Simulation summary

r²SCAN+U run on manganese vanadium oxide (MnV2O6) [C2/c] finished: shear modulus = 28.3 GPa, Young's modulus = 72.4 GPa, Poisson ratio = 0.28, density = 3.32 g/cm³, hydrostatic bulk modulus = 53.4 GPa, universal anisotropy index = 0.37
HSE06 run on lanthanum palladium platinum phosphide (La2PdPt3P4) [P-4m2] finished: calculated band gap = 0.0 eV
r2SCAN run on Sr2PtSi2 [C2/m] finished: states at Fermi level with spin-orbit coupling = 0.48 per eV per atom
r²SCAN+rVV10 shifted to the HSE06 gap run on rubidium lanthanum samarium sulfide (Rb3La2SmS6) [C2/m] (remark: 4f levels left out) finished: onset of direct absorption at 1 per μm = 3.67 eV, calculated onset above band gap = 0.30 eV, onset of direct absorption at 10 per μm = 3.79 eV, direct absorption at 589 nm = 0.00 per μm, efficiency of an ideal solar cell 0.5 μm thick by direct absorption = 0.6 %